Simulation summary

Sc6Ge2PSe3 in C2/m / r²SCAN / C44: 76.0 GPa / C55: 52.6 GPa / C66: 48.3 GPa / C15: 12.6 GPa / C25: -5.7 GPa / C35: -5.8 GPa
Au$_{2}$BaGeSe$_{2}$S$_{2}$ in C2, no. 5 / r2SCAN+rVV10 / bulk elastic modulus: 36 GPa
CrWP in Pnma, no. 62 / r²SCAN / PDOS(E$_{F}$) of tungsten 5d orbitals per eV per atom of W: 0.67 / PDOS(E$_{F}$) of chromium 3d orbitals per eV per atom of Cr: 0.82 / PDOS(E$_{F}$) of phosphorus 3p orbitals per eV per atom of P: 0.082
HfTaP$_{3}$O$_{12}$ in R3c, no. 161 / r²SCAN / average Bader volume of Hf: 9.8 Å^3 / average Bader volume of Ta: 9.0 Å^3 / average Bader volume of P: 2.7 Å^3 / average Bader volume of O: 16.7 Å^3
natisite-type lithium titanium silicate / r²SCAN / Ti 3d orbital occupancy per atom: 2.0 / centre of gravity of the occupied Ti 3d states with respect to the top of the valence band: -2.99 eV / Si 3p orbital occupancy per atom: 0.9 / centre of gravity of the occupied Si 3p states with respect to the top of the valence band: -4.26 eV / O 2p orbital occupancy per atom: 5.1 / centre of gravity of the occupied O 2p states with respect to the top of the valence band: -2.47 eV
ScCuSi in P63mc / r²SCAN / L*: 81 / CIELAB a* (+ red, − green): 0.00 / color parameter b*: 9 / chroma (C*$_{ab}$): 9
IrNiVNb in Pmmm, no. 47 / r²SCAN / computed band gap: 0.00 eV
AlGaAu$_{2}$Ca in P4/nmm, no. 129 / r²SCAN / PDOS(E$_{F}$) of calcium 3d orbitals per eV per atom of Ca: 0.41 / PDOS(E$_{F}$) of gold 5d orbitals per eV per atom of Au: 0.091 / PDOS(E$_{F}$) of gallium 4s orbitals per eV per atom of Ga: 0.047 / PDOS(E$_{F}$) of gallium 4p orbitals per eV per atom of Ga: 0.43 / PDOS(E$_{F}$) of aluminum 3p orbitals per eV per atom of Al: 0.54
RbCaScCl6 in P-31c / r2SCAN+rVV10 / computed dE_g^dir/d ln V: -0.62 eV / bulk modulus (K): 13.1 GPa
Ni$_{2}$FeHf$_{3}$ in Cmmm, no. 65 / r²SCAN / magnetic moment per atom: 0.23 μB/atom
terbium dihydride in Fm-3m, no. 225 / r²SCAN / interband contribution to ε$_{2}$ at 0.5 eV: 0.00 / interband contribution to ε$_{2}$ at 0.75 eV: 0.00 / interband contribution to ε$_{2}$ at 1 eV: 0.00 / interband contribution to ε$_{2}$ at 1.25 eV: 0.00 / interband contribution to ε$_{2}$ at 1.5 eV: 0.00 / interband contribution to ε$_{2}$ at 2 eV: 0.23
Fe$_{8}$Zr$_{3}$Y in R3m, no. 160 / r²SCAN / ΔE$_{f}$: -0.14 eV per atom
Ti$_{2}$LaSrO$_{6}$ in Pc, no. 7 / r2SCAN+U / Curie temperature T$_{C}$: 17 K / mean-field ordering temperature: 27 K / Curie-Weiss temperature θ$_{CW}$: 27 K / bandwidth of spin-wave excitations: 34 meV / magnon stiffness constant D: 29 meV Å² / exchange stiffness: 0.10 pJ/m
orthorhombic barium digermanide / HSE06 / computed smallest direct gap: 1.11 eV / computed SOC-corrected band gap: 0.99 eV; vs measured: band gap = 1.0 eV (orthorhombic)
Ba4Pt2Br in R-3m / r2SCAN+rVV10 / electric field gradient (EFG) V$_{zz}$ at bromine nuclei: 0.23 ×10²¹ V/m² / Br quadrupolar asymmetry parameter η$_{Q}$: 0.00 / absolute value of the nuclear quadrupole coupling constant of bromine: 1.69 MHz / highest Br NQR frequency: 0.845 MHz
ZnRu$_{5}$Y$_{2}$B$_{2}$ in P4/mbm, no. 127 / r²SCAN / electric field gradient (EFG) V$_{zz}$ at yttrium nuclei: 10.7 ×10²¹ V/m² / Y quadrupolar asymmetry parameter η$_{Q}$: 0.55 / electric field gradient (EFG) V$_{zz}$ at zinc nuclei: 0.75 ×10²¹ V/m² / Zn quadrupolar asymmetry parameter η$_{Q}$: 0.00 / absolute value of the nuclear quadrupole coupling constant of zinc: 2.21 MHz / highest Zn NQR frequency: 0.663 MHz